{"formula": "Al-doped rutile TiO₂ with 2 Al replacing Ti and 1 O vacancy per 16 formula units", "case": "lowest arrangement found, (101) film at 0% biaxial strain, space group Cm, the ideal rutile cell's axes, single domain at 0 K and fixed strain", "xc": "DFT (PBEsol)", "remark": "the same calculation in r2SCAN+rVV10 missed its lab check; functionals give different space groups; for one orientation of the dopants; the cell is polar, so this may be a frozen ferroelectric's response; undoped rutile TiO2 comes out much too soft", "Tr(ε_static)/3": 171, "static k value in the film thickness direction": 252, "static dielectric constant along a": 115, "static dielectric constant along b": 115, "static permittivity εc": 284}
{"formula": "Zn-doped monoclinic Hf₀.₅Zr₀.₅O₂ (P21/c) with Zn on 9.38% of cation sites and charge-compensating vacancies on 4.69% of O sites", "case": "0 GPa, Zr₁₅Hf₁₄Zn₃O₆₁ quasirandom supercell, single configuration", "xc": "r2SCAN meta-GGA", "mean static relative permittivity at constant strain": 18.7, "smallest principal value of εr^S (static)": 16.2, "middle principal static relative permittivity at fixed strain": 19.7, "largest principal static relative permittivity ε^S": 20.2}
{"formula": "tetragonal (P42/nmc) Hf0.5Zr0.5O2 with La on 12.5% of the cation sites and compensating vacancies on 3.12% of the O sites", "case": "clamped to the polar phase's (111) plane at 0% biaxial strain, in its own lowest orientation, one quasi-random Hf14Zr14La4O62 cell", "xc": "DFT-LDA", "remark": "the same calculation in r2SCAN+rVV10 missed its lab check; the tetragonal cell is distorted, and is tetragonal only on average", "mean static relative permittivity at constant strain": 29.7, "static ε^S33 in the film frame, fourfold axis at ~55° to the film normal": 30.1, "smallest principal value of εr^S (static)": 26.4, "middle principal static relative permittivity at fixed strain": 29.1, "largest principal static relative permittivity ε^S": 33.5}
{"formula": "Bi-doped monoclinic ZrO₂ (P21/c) with Bi on 6.25% of cation sites and charge-compensating vacancies on 1.56% of O sites", "case": "0 GPa, Zr₃₀Bi₂O₆₃ quasirandom supercell, single configuration", "xc": "r2SCAN meta-GGA", "mean static relative permittivity at constant strain": 21.1, "smallest principal value of εr^S (static)": 17.6, "middle principal static relative permittivity at fixed strain": 22.3, "largest principal static relative permittivity ε^S": 23.4}
{"formula": "Ti-doped t-Hf₀.₅Zr₀.₅O₂ (P42/nmc, 6.25% Ti on cation sites)", "case": "epitaxially strained to the (111) plane of the polar phase at -1% biaxial strain, in its own lowest-energy orientation, single Hf₁₅Zr₁₅Ti₂O₆₄ SQS", "xc": "r2SCAN meta-GGA", "remark": "the same calculation in r2SCAN+rVV10 missed its lab check; the tetragonal cell is distorted, and is tetragonal only on average", "mean static relative permittivity at constant strain": 31.1, "static ε^S33 in the film frame, fourfold axis at ~55° to the film normal": 25.7, "smallest principal value of εr^S (static)": 18.6, "middle principal static relative permittivity at fixed strain": 28.5, "largest principal static relative permittivity ε^S": 46.1}
{"formula": "anatase TiO2 with 1 Al for Ti and 1 P for Ti in 16 formula units", "case": "lowest arrangement found, stress-free, space group P1, the ideal anatase cell's axes a ≤ b, single domain at 0 K and fixed strain", "xc": "DFT-LDA", "remark": "the same calculation in r2SCAN+rVV10 missed its lab check; the cell is polar, so this may be a frozen ferroelectric's response; one mode may be slightly unstable", "Tr(ε_static)/3": 35.7, "lower bound on the static permittivity along a": 44, "static dielectric constant along b": 40.5, "static permittivity εc": 22.0}
{"formula": "Hf₀.₅Zr₀.₅O₂ (polar orthorhombic Pca2₁) doped with Ca on 3.12% of the cation sublattice and charge-balanced by vacancies on 1.56% of O sites", "case": "(001)-oriented film at -3% biaxial strain, single Zr₁₆Hf₁₅CaO₆₃ special quasirandom structure", "xc": "DFT-LDA", "remark": "not checked against measurements", "mean static relative permittivity at constant strain": 22.1, "static dielectric constant normal to the film at fixed strain": 25.4, "mean optical dielectric constant": 5.29, "long-axis (a) static dielectric constant, strain-clamped": 18.6, "static dielectric tensor component ε22 at constant strain": 22.2, "static dielectric constant along the polar c axis at fixed strain": 25.4}
{"formula": "In-doped monoclinic HfO₂ (P21/c) with In on 6.25% of cation sites and charge-compensating vacancies on 1.56% of O sites", "case": "epitaxially strained to the (111) plane of the polar phase at +2% biaxial strain, in its own lowest-energy orientation, single Hf₃₀In₂O₆₃ SQS", "xc": "r2SCAN+rVV10", "remark": "not checked against measurements", "mean static relative permittivity at constant strain": 18.0, "out-of-plane static permittivity at fixed strain, long axis about 55° and twofold axis about 55° from the film normal, with the normal inside the obtuse monoclinic angle": 18.7, "mean optical dielectric constant": 4.68, "smallest principal value of εr^S (static)": 15.4, "middle principal static relative permittivity at fixed strain": 18.9, "largest principal static relative permittivity ε^S": 19.9}